Crystal; System; Functional; Remark; Transition level ε(2+/1+) measured from the VBM [eV]; Transition level ε(2+/1+) measured down from the CBM [eV]
baddeleyite-type HfO2; F-La pair (F_O–La_Hf); hybrid DFT (HSE06); the host may rearrange around F_O–La_Hf(+2); 0.23; 5.46